Calculated properties

With PET-MAD-S 1.6 (machine-learned potential), we obtain for the Cu-In compound Cu3In in Pm-3m (on the lattice of Cu3Ge) a bulk modulus of 188 GPa.